Calculated properties

Formula, Space group, Case, Method, Result
orthorhombic Sc4As3Se, Cmmm, -, r2SCAN+rVV10, bulk modulus B0 94 GPa
Sc4As3, I-43d, (411) surface, r²SCAN, specific surface energy 1.17 J/m2